When a Bi substitutional on Te in PtSTe [P-3m1] (1 out of 8) is calculated with r2SCAN+D3(BJ), the density of states within about 0.4 eV of the Fermi level is 0.402 states/eV per atom.